Computed values

Q: What does PBE0-D3(BJ) on r2SCAN+rVV10 geometries give for the reaction Si-CH3 + HBr → Si-Br + CH4 of one molecule with one Si-CH3 bond in methylated silica glass (SiCOH) with three Si atoms for every two methyl groups (simulation cell Si27C18O45H54) (at one 1.83 Å bond picked for a low transition state, with the attacked Si bonded to 3 O and 1 C, and the leaving C to 3 H and 1 Si at angles of 110°, 110° and 113° to the bond) (remark: the glass is a bond-switching model)?
A: The calculated gap of the cell at Γ (before the molecule comes) is 7.91 eV, the calculated gap of the cell at Γ (with the molecule beside it, before it reacts) is 7.65 eV, the calculated gap of the cell at Γ (at the transition state) is 5.76 eV and the calculated gap of the cell at Γ (in the product) is 7.55 eV.